the C interstitial near the SiO2/4H-SiC(1-100) interface (0.6 Å into the amorphous SiO2 from interface 2, bonded to 1 O + 1 Si at charge +2, bonded to 3 Si at charge -2) was studied in TASK (remark: one site in one model; includes a wider rearrangement of the stack; its rebonding leaves an atom further out short of a bond; the defect moves or rebonds away from this site; the same calculation in HSE06 missed its lab check), where its U_eff (q = -1) equals -0.12 eV.